DFT results

1. Ba2CuAg (Pmc21, orthorhombic): r2SCAN meta-GGA reflectivity at 450 nm 45 %, reflectivity at 550 nm 57 %, reflectivity at 633 nm 60 %, reflectivity at 650 nm 60 %
2. MgGaBi (Pnma, orthorhombic): r²SCAN+rVV10 reflectivity at 450 nm 60 %, reflectivity at 550 nm 65 %, reflectivity at 633 nm 67 %, reflectivity at 650 nm 68 %
3. Ti3Mn2Al (P4/mmm, tetragonal): r2SCAN meta-GGA reflectivity at 450 nm 60 %, reflectivity at 550 nm 61 %, reflectivity at 633 nm 58 %, reflectivity at 650 nm 58 %
4. Zr2NiPdAg2In2 (P-4m2, tetragonal): r2SCAN meta-GGA reflectivity at 450 nm 44 %, reflectivity at 550 nm 42 %, reflectivity at 633 nm 43 %, reflectivity at 650 nm 44 %
5. PdGa4 (P-421c, tetragonal): r2SCAN meta-GGA reflectivity at 450 nm 72 %, reflectivity at 550 nm 73 %, reflectivity at 633 nm 75 %, reflectivity at 650 nm 75 %
6. LuOsB4 (Pbam): r2SCAN meta-GGA reflectivity at 450 nm 41 %, reflectivity at 550 nm 39 %, reflectivity at 633 nm 39 %, reflectivity at 650 nm 39 %
7. Sc6Ge2As3Te (C2/m, monoclinic): r2SCAN meta-GGA reflectivity at 450 nm 43 %, reflectivity at 550 nm 39 %, reflectivity at 633 nm 40 %, reflectivity at 650 nm 40 %
8. Ca2Au2Al (C2/m, monoclinic): r2SCAN meta-GGA reflectivity at 450 nm 57 %, reflectivity at 550 nm 64 %, reflectivity at 633 nm 67 %, reflectivity at 650 nm 68 %